| formula | symmetry | case | method | remark | result |
|---|---|---|---|---|---|
| hexagonal WC | P-6m2 | free-standing (10-10) slab, 0.51 nm thick,, 4 atomic layers, unlike faces with the top one C-terminated, 300 K, current along [1-210] | DFT-r2SCAN | not checked against measurements; magnetic here, unlike the bulk, perhaps spuriously; functionals differ widely on its moments | ballistic conductance per width (Fermi level shifted by -0.2 eV) 9.69 G₀/nm; ballistic conductance per width (Fermi level shifted by -0.1 eV) 8.97 G₀/nm; ballistic conductance per width (Fermi level shifted by +0.1 eV) 8.15 G₀/nm; ballistic conductance per width (Fermi level shifted by +0.2 eV) 7.77 G₀/nm |
| cubic Ta | Im-3m | free-standing (111) slab, 0.48 nm thick,, 5 atomic layers, 300 K, current along [1-21] | PBEsol on rescaled r2SCAN geometries | not checked against measurements; functionals differ widely on its moments | ballistic conductance per width (Fermi level shifted by -0.2 eV) 4.53 G₀/nm; ballistic conductance per width (Fermi level shifted by -0.1 eV) 4.27 G₀/nm; ballistic conductance per width (Fermi level shifted by +0.1 eV) 5.21 G₀/nm; ballistic conductance per width (Fermi level shifted by +0.2 eV) 4.97 G₀/nm |
| IrAl | Pm-3m | free-standing 1.06 nm thick (110) film, 5 atomic layers, with 7.9 N atoms/nm² adsorbed in an ordered layer on the top face, 300 K, current along [001] | DFT-r2SCAN | not checked against measurements; the adsorbed layer is unstable against desorbing as molecules | ballistic conductance per width 8.75 G₀/nm; ballistic conductance per cross-sectional area 0.641 ×10¹⁵ S/m²; ratio to the bulk's ballistic conductance per area 1.99; ratio to the bulk's conductivity (at the same constant relaxation time) 2.04; ratio to the clean film's ballistic conductance (along the same crystal direction) 0.810 |
| Os | P63/mmc | free-standing 1.73 nm thick (0001) film, 8 atomic layers, 300 K, current along [1-100] | RPBE on rescaled r2SCAN geometries | not checked against measurements | ballistic conductance per width 29.5 G₀/nm; ballistic conductance per cross-sectional area 1.31 ×10¹⁵ S/m²; ratio to the bulk's ballistic conductance per area 1.17; ratio to the bulk's conductivity (at the same constant relaxation time) 1.00 |
| hexagonal Ru | P6_3/mmc | free-standing (0001) slab, 0.64 nm thick,, 3 atomic layers, with 7.9 Cl atoms/nm² adsorbed in an ordered layer on the top face, 300 K, current along [11-20] | PBEsol on rescaled r2SCAN geometries | not checked against measurements; the adsorbed atoms are so close that they probably repel and overlap | ballistic conductance per width 12.0 G₀/nm; ballistic conductance per cross-sectional area 1.46 ×10¹⁵ S/m²; ratio to the bulk's ballistic conductance per area 0.993; ratio to the bulk's conductivity (at the same constant relaxation time) 0.813; ratio to the clean film's ballistic conductance (along the same crystal direction) 0.881 |
| cubic NiAl | Pm-3m | free-standing (110) slab, 0.61 nm thick,, 3 atomic layers, with 8.6 O atoms/nm² adsorbed in an ordered layer on the top face, 300 K, current along [1-10] | DFT-r2SCAN | not checked against measurements | ballistic conductance per width (Fermi level shifted by -0.2 eV) 2.46 G₀/nm; ballistic conductance per width (Fermi level shifted by -0.1 eV) 2.67 G₀/nm; ballistic conductance per width (Fermi level shifted by +0.1 eV) 3.23 G₀/nm; ballistic conductance per width (Fermi level shifted by +0.2 eV) 2.73 G₀/nm |
| hexagonal MoP | P-6m2 | free-standing (10-10) slab, 0.84 nm thick,, 6 atomic layers, unlike faces with the top one P-terminated, with 9.7 F atoms/nm² adsorbed in an ordered layer on the top face, 300 K, current along [1-210] | RPBE on rescaled r2SCAN geometries | not checked against measurements | ballistic conductance per width 7.49 G₀/nm; ballistic conductance per cross-sectional area 0.686 ×10¹⁵ S/m²; ratio to the bulk's ballistic conductance per area 1.14; ratio to the bulk's conductivity (at the same constant relaxation time) 0.729; ratio to the clean film's ballistic conductance (along the same crystal direction) 0.975 |
| cubic Ir | Fm-3m | free-standing (111) slab, 0.67 nm thick,, 3 atomic layers, with 7.8 O atoms/nm² adsorbed in an ordered layer on the top face, 300 K, current along [10-1] | PBEsol + non-self-consistent spin-orbit coupling on rescaled r2SCAN geometries | not checked against measurements; functionals differ widely on its moments | ballistic conductance per width 12.1 G₀/nm; ballistic conductance per cross-sectional area 1.41 ×10¹⁵ S/m²; ratio to the bulk's ballistic conductance per area 0.729; ratio to the bulk's conductivity (at the same constant relaxation time) 0.369; ratio to the clean film's ballistic conductance (along the same crystal direction) 0.699 |
| cubic Mo | Im-3m | free-standing (111) slab, 2.28 nm thick,, 25 atomic layers, 300 K, current along [1-21] | PBEsol on rescaled r2SCAN geometries | not checked against measurements | ballistic conductance per width (Fermi level shifted by -0.2 eV) 16.9 G₀/nm; ballistic conductance per width (Fermi level shifted by -0.1 eV) 15.9 G₀/nm; ballistic conductance per width (Fermi level shifted by +0.1 eV) 14.2 G₀/nm; ballistic conductance per width (Fermi level shifted by +0.2 eV) 15.9 G₀/nm |
| hexagonal Co | P6_3/mmc | free-standing (11-20) slab, 0.74 nm thick,, 6 atomic layers, 300 K, current along [0001] | DFT-PBEsol | not checked against measurements | ballistic conductance per width (Fermi level shifted by -0.2 eV) 9.88 G₀/nm; ballistic conductance per width (Fermi level shifted by -0.1 eV) 9.34 G₀/nm; ballistic conductance per width (Fermi level shifted by +0.1 eV) 10.2 G₀/nm; ballistic conductance per width (Fermi level shifted by +0.2 eV) 11.8 G₀/nm |
| hexagonal TaN | P-6m2 | free-standing (10-10) slab, 0.76 nm thick,, 6 atomic layers, unlike faces with the top one Ta-terminated, 300 K, current along [1-210] | PBEsol + non-self-consistent spin-orbit coupling on rescaled r2SCAN geometries | not checked against measurements | ballistic conductance per width (Fermi level shifted by -0.2 eV) 6.32 G₀/nm; ballistic conductance per width (Fermi level shifted by -0.1 eV) 6.13 G₀/nm; ballistic conductance per width (Fermi level shifted by +0.1 eV) 6.38 G₀/nm; ballistic conductance per width (Fermi level shifted by +0.2 eV) 6.79 G₀/nm |
| tetragonal MoSi2 | I4/mmm | free-standing (110) slab, 1.81 nm thick,, 8 atomic layers, with 5.6 F atoms/nm² adsorbed in an ordered layer on the top face, 300 K, current along [1-10] | PBEsol on rescaled r2SCAN geometries | not checked against measurements | ballistic conductance per width 6.22 G₀/nm; ballistic conductance per cross-sectional area 0.267 ×10¹⁵ S/m²; ratio to the bulk's ballistic conductance per area 2.19; ratio to the bulk's conductivity (at the same constant relaxation time) 1.32; ratio to the clean film's ballistic conductance (along the same crystal direction) 0.813 |
| cubic W | Im-3m | free-standing (110) slab, 0.22 nm thick,, 1 atomic layer, 300 K, current along [1-1-1] | RPBE on rescaled r2SCAN geometries | not checked against measurements | ballistic conductance per width 9.18 G₀/nm; ballistic conductance per cross-sectional area 3.15 ×10¹⁵ S/m²; ratio to the bulk's ballistic conductance per area 3.65; ratio to the bulk's conductivity (at the same constant relaxation time) 3.00 |
| RuAl | Pm-3m | free-standing 1.04 nm thick (100) film, 7 atomic layers, both faces Al-terminated, 300 K, current along [011] | RPBE on rescaled r2SCAN geometries | not checked against measurements | ballistic conductance per width (Fermi level shifted by -0.2 eV) 14.2 G₀/nm; ballistic conductance per width (Fermi level shifted by -0.1 eV) 12.5 G₀/nm; ballistic conductance per width (Fermi level shifted by +0.1 eV) 8.66 G₀/nm; ballistic conductance per width (Fermi level shifted by +0.2 eV) 8.10 G₀/nm |
| cubic Rh | Fm-3m | free-standing (110) slab, 0.67 nm thick,, 5 atomic layers, 300 K, current along [1-10] | DFT-r2SCAN | not checked against measurements; magnetic here, unlike the bulk, perhaps spuriously; functionals differ widely on its moments | ballistic conductance per width (Fermi level shifted by -0.2 eV) 15.3 G₀/nm; ballistic conductance per width (Fermi level shifted by -0.1 eV) 14.4 G₀/nm; ballistic conductance per width (Fermi level shifted by +0.1 eV) 13.6 G₀/nm; ballistic conductance per width (Fermi level shifted by +0.2 eV) 14.6 G₀/nm |
| cubic Cu | Fm-3m | free-standing (100) slab, 1.43 nm thick,, 8 atomic layers, 300 K, current along [001] | DFT-r2SCAN | not checked against measurements | ballistic conductance per width (Fermi level shifted by -0.2 eV) 18.2 G₀/nm; ballistic conductance per width (Fermi level shifted by -0.1 eV) 18.6 G₀/nm; ballistic conductance per width (Fermi level shifted by +0.1 eV) 19.4 G₀/nm; ballistic conductance per width (Fermi level shifted by +0.2 eV) 19.7 G₀/nm |
| cubic RhAl | Pm-3m | free-standing (110) slab, 1.47 nm thick,, 7 atomic layers, 300 K, current along [1-10] | PBEsol on rescaled r2SCAN geometries | not checked against measurements | ballistic conductance per width 6.71 G₀/nm; ballistic conductance per cross-sectional area 0.353 ×10¹⁵ S/m²; ratio to the bulk's ballistic conductance per area 0.836; ratio to the bulk's conductivity (at the same constant relaxation time) 0.783 |
| orthorhombic TiSi2 | Fddd | free-standing (001) slab, 1.7 nm thick,, with a the shortest axis and c the longest, 8 atomic layers, 300 K, current along [100] | DFT-r2SCAN | not checked against measurements | ballistic conductance per width (Fermi level shifted by -0.2 eV) 11.3 G₀/nm; ballistic conductance per width (Fermi level shifted by -0.1 eV) 11.5 G₀/nm; ballistic conductance per width (Fermi level shifted by +0.1 eV) 12.5 G₀/nm; ballistic conductance per width (Fermi level shifted by +0.2 eV) 14.1 G₀/nm |
| cubic CoSi2 | Fm-3m | free-standing (111) slab, 2.97 nm thick,, 29 atomic layers, both faces Si-terminated and cut 1.53 Å above the next Si layer, 300 K, current along [10-1] | RPBE on rescaled r2SCAN geometries | not checked against measurements | ballistic conductance per width 27.9 G₀/nm; ballistic conductance per cross-sectional area 0.719 ×10¹⁵ S/m²; ratio to the bulk's ballistic conductance per area 0.918; ratio to the bulk's conductivity (at the same constant relaxation time) 0.737 |
| TaP | I41md | free-standing 1.09 nm thick (112) film, 10 atomic layers, unlike faces with the top one Ta-terminated, 300 K, current along [11-1] | RPBE on rescaled r2SCAN geometries | not checked against measurements; functionals differ widely on its moments | ballistic conductance per width 2.39 G₀/nm; ballistic conductance per cross-sectional area 0.169 ×10¹⁵ S/m²; ratio to the bulk's ballistic conductance per area 5.47; ratio to the bulk's conductivity (at the same constant relaxation time) 2.54; share of the ballistic conductance in the majority spin channel 48 % |
| cubic Al3Sc | Pm-3m | free-standing (111) slab, 1.18 nm thick,, 5 atomic layers, with 3.5 H atoms/nm² adsorbed in an ordered layer on the top face, 300 K, current along [10-1] | RPBE on rescaled r2SCAN geometries | not checked against measurements | ballistic conductance per width (Fermi level shifted by -0.2 eV) 5.32 G₀/nm; ballistic conductance per width (Fermi level shifted by -0.1 eV) 4.87 G₀/nm; ballistic conductance per width (Fermi level shifted by +0.1 eV) 5.56 G₀/nm; ballistic conductance per width (Fermi level shifted by +0.2 eV) 5.51 G₀/nm |
| hexagonal VSi2 | P6_222 | free-standing (0001) slab, 0.21 nm thick,, 1 atomic layer, 300 K, current along [11-20] | PBEsol on rescaled r2SCAN geometries | not checked against measurements | ballistic conductance per width (Fermi level shifted by -0.2 eV) 4.70 G₀/nm; ballistic conductance per width (Fermi level shifted by -0.1 eV) 4.38 G₀/nm; ballistic conductance per width (Fermi level shifted by +0.1 eV) 3.18 G₀/nm; ballistic conductance per width (Fermi level shifted by +0.2 eV) 3.42 G₀/nm |
| cubic Ag | Fm-3m | free-standing (111) slab, 0.24 nm thick,, 1 atomic layer, 300 K, current along [1-21] | RPBE on rescaled r2SCAN geometries | not checked against measurements | ballistic conductance per width 2.83 G₀/nm; ballistic conductance per cross-sectional area 0.902 ×10¹⁵ S/m²; ratio to the bulk's ballistic conductance per area 1.09; ratio to the bulk's conductivity (at the same constant relaxation time) 1.13 |
| tetragonal WSi2 | I4/mmm | free-standing (110) slab, 0.68 nm thick,, 3 atomic layers, with 5.6 H atoms/nm² adsorbed in an ordered layer on the top face, 300 K, current along [1-1-1] | PBEsol + non-self-consistent spin-orbit coupling on rescaled r2SCAN geometries | not checked against measurements | ballistic conductance per width (Fermi level shifted by -0.2 eV) 6.24 G₀/nm; ballistic conductance per width (Fermi level shifted by -0.1 eV) 6.49 G₀/nm; ballistic conductance per width (Fermi level shifted by +0.1 eV) 4.05 G₀/nm; ballistic conductance per width (Fermi level shifted by +0.2 eV) 3.65 G₀/nm |
| cubic Pt | Fm-3m | free-standing (100) slab, 0.78 nm thick,, 4 atomic layers, 300 K, current along [001] | r2SCAN on rescaled PBEsol geometries | not checked against measurements | ballistic conductance per width (Fermi level shifted by -0.2 eV) 15.6 G₀/nm; ballistic conductance per width (Fermi level shifted by -0.1 eV) 15.2 G₀/nm; ballistic conductance per width (Fermi level shifted by +0.1 eV) 13.5 G₀/nm; ballistic conductance per width (Fermi level shifted by +0.2 eV) 12.0 G₀/nm |
| cubic PtAl | P2_13 | free-standing (110) slab, 0.34 nm thick,, 6 atomic layers, both faces Al-terminated and cut 0.65 Å above the next Al/Pt layer, 300 K, current along [1-10] | PBEsol + non-self-consistent spin-orbit coupling on rescaled r2SCAN geometries | not checked against measurements | ballistic conductance per width (Fermi level shifted by -0.2 eV) 2.01 G₀/nm; ballistic conductance per width (Fermi level shifted by -0.1 eV) 2.05 G₀/nm; ballistic conductance per width (Fermi level shifted by +0.1 eV) 2.54 G₀/nm; ballistic conductance per width (Fermi level shifted by +0.2 eV) 2.49 G₀/nm |